Simulation summary

HSE06 predicts that tetragonal SiS2 (I-42d) has a computed band gap of 4.20 eV.

derived from HSE06, and from the study of self-trapping (r2SCAN, with the carrier's self-interaction removed), with any spin-orbit correction gives Bi<sub>7</sub>SbSi<sub>6</sub>O<sub>24</sub> (#146) a computed band gap, with any spin-orbit shift, less the depth of the self-trapped hole's level of 2.75 eV.

r2SCAN predicts that Ca4Al2As2Se3 (R-3m) has a density of 3.67 g/cm³, an energy above competing phases of 29 meV/atom and a cohesive energy of 4.25 eV/atom.

r2SCAN predicts that Ti<sub>2</sub>FeCo<sub>3</sub>Ga<sub>2</sub> (#224) has a shear modulus of 109 GPa and a Young's modulus of 267 GPa.